tetragonal MnF2(110) deposited on orthorhombic Si2CN4(100) was studied in r2SCAN+rVV10, where its ideal work of separation equals 1.23 J/m^2, its shortest interatomic distance across the interface equals 1.65 Å and its interface dipole equals -0.17 eV.
Within r2SCAN+rVV10 with HSE06 band edges, cubic Ca3SnO(110) covered by tetragonal InGaP2(100) [zincblende (110)] is found to have a valence-band edge of InGaP2 above that of Ca3SnO of -1.54 eV and a conduction-band edge of InGaP2 above that of Ca3SnO of 0.00 eV.
Within a dielectric-dependent hybrid+SOC, Sr0.5Pb0.5Zr0.25Ti0.75O3/CaZr0.25Sn0.75O3 on Sr0.5Pb0.5Zr0.25Ti0.75O3(001) (remark: this method failed a lab check: barrier for electrons) is found to have a conduction-band edge of CaZr0.25Sn0.75O3 above that of Sr0.5Pb0.5Zr0.25Ti0.75O3 of 1.295 eV.
Within r2SCAN+rVV10, cubic C(111) deposited on bcc Mo(111) (remark: this method missed its lab check) is found to have a clamped-ion relative permittivity of the film in the thickness direction of 5.91.
the largely disordered Y3Ni–amorphous Al2O3 interface, with 2 O/nm² at the interface was studied in r2SCAN meta-GGA (remark: a learned potential made the glass; this method failed its lab check), where its eWF equals 3.354 eV.
a film of Pd(111) on SiO2(100) (rutile type) was studied in r2SCAN+rVV10 (remark: this method failed a lab check: a work of adhesion's change between two substrates), where its ideal work of separation equals 0.48 J/m^2, its work of adhesion (capped at twice the metal surface energy) equals 0.48 J/m^2 and its wetting angle equals 138 degrees.
Within r2SCAN+rVV10 with HSE06 band edges, c-BN(110) covered by cubic ZnS(110) is found to have a valence-band edge of ZnS above that of BN of 0.86 eV and a conduction-band edge of ZnS above that of BN of -1.53 eV.
tetragonal InGaAs2(100) [zincblende (110)] deposited on monoclinic ScTaO4(110) was studied in r2SCAN+rVV10, where its ideal work of separation equals 0.51 J/m^2, its shortest interatomic distance across the interface equals 1.95 Å and its interface dipole equals 0.53 eV.
Within r2SCAN with HSE06 band edges, NiGa on Ge(001) (remark: this method failed its lab check) is found to have a Schottky barrier height for electrons of 0.60 eV and a Schottky barrier height for holes of 0.05 eV.
the Co3Fe–amorphous Al2O3 interface was studied in r2SCAN meta-GGA (remark: a learned potential made the glass; this method failed a lab check: effective work function on HfO₂), where its eWF equals 4.432 eV.
fcc Co(110) deposited on cubic ZnFe2O4(110) was studied in r2SCAN+rVV10, where its shortest interatomic distance across the interface equals 1.83 Å and its interface dipole equals -0.35 eV.
Within r2SCAN+rVV10 with HSE06 band edges, rhombohedral Zr3O(10-11) on a rhombohedral RbErS2(10-14) substrate (remark: this method failed a lab check: a barrier's change between two metals on one substrate; 4f levels left out) is found to have a Schottky barrier height for electrons of 0.21 eV and a Schottky barrier height for holes of 2.95 eV.
Within r2SCAN+rVV10, L12 CuAu3(100) deposited on tetragonal SrWO4(001) (remark: this method failed a lab check: work of separation) is found to have an ideal work of separation of 0.94 J/m^2.
the In/F-terminated diamond(111) interface was studied in r2SCAN with HSE06 band edges (remark: this method failed its lab check), where its Schottky barrier height for electrons equals 0.55 eV and its Schottky barrier height for holes equals 4.74 eV.
the Cd0.25Mg0.75S0.0625Se0.9375/CdSe0.0625S0.9375 heterojunction on a (001) InP substrate was studied in HSE06+SOC, where its conduction-band edge of CdSe0.0625S0.9375 above that of Cd0.25Mg0.75S0.0625Se0.9375 equals -0.808 eV, its valence-band edge of Cd0.25Mg0.75S0.0625Se0.9375 above that of CdSe0.0625S0.9375 equals -0.037 eV, its calculated energy gap of Cd0.25Mg0.75S0.0625Se0.9375 equals 2.877 eV and its calculated energy gap of CdSe0.0625S0.9375 equals 2.033 eV.
Within HSE06 hybrid DFT, F-43m AlSb(110) on I-42d AgGaTe2(110), fit 3 (remark: this method missed its lab check) is found to have a valence-band edge of AlSb above that of AgGaTe2 of 0.19 eV and a conduction-band edge of AlSb above that of AgGaTe2 of 0.68 eV.